DFT results

C_O in cubic In₂O₃ (charge +3, spin 1/2, about C1 symmetry, nucleus: In with 6 O at 2.13 to 2.20 Å, 6.4 Å from the atom with the most spin) was studied in DD-PBE0 on HSE06 geometries (remark: this charge is never the stable one), where its ¹¹⁵In nuclear quadrupole coupling constant equals -117 MHz and its spin density integrated over the atom's Voronoi cell equals 0.004 electrons. Within PBEsol on HSE06 geometries, Re_Ga in monoclinic InGaZnO₄ (P2/m) (Ga and Zn ordered in rows, charge +2, spin 1, about Cs symmetry, nucleus: In with 6 O at 2.15 to 2.31 Å, 3.69 Å from the atom with the most spin) is found to have a ¹¹⁵In nuclear quadrupole coupling constant of 211 MHz and a spin density integrated over the atom's Voronoi cell of 0.007 electrons.